Calculated properties

* I-Cu2WS4, self-trapped hole polaron: r²SCAN+rVV10 (remark: no self-trapped carrier was found) energy gain of the trapped state over the delocalized state 0.00 eV
* ZnSiAsP [I212121], arsenic monovacancy (V_{As}): HSE06 trap level Et − Ev (+/0) 0.68 eV, trap depth Ec − Et (+/0) 1.14 eV, trap level Et − Ev (0/-) 0.86 eV, trap depth Ec − Et (0/-) 0.96 eV
* SrCaP2 [P-62m], selenium substituting for phosphorus (Se_{P}), site 4h at 1/3 2/3 0.31: r²SCAN+rVV10 with HSE06 band edges N_unpaired (q = +1) 0.00, N_unpaired (q = 0) 1, N_unpaired (q = -1) 0.00
* Sr2Pd(101) surface [Pnma], terminated by Sr over Sr: r2SCAN vacuum work function 2.5 eV